First-principles data

- ordered Sn0.25Si0.25Ge0.5 (No. 6), V_Sn^{×} (next to 3 Ge and 1 Sn), calculated in a cell of 32 atoms: r2SCAN+rVV10 calculated energy gap between occupied and unoccupied states 0.000 eV
- GeF2 (P212121), Bi substituting for Ge, 1 in 8: DSH calculated energy gap between occupied and unoccupied states 3.297 eV, net spin magnetization integrated over the cell 1 μB, maximum local spin moment 0.281 μB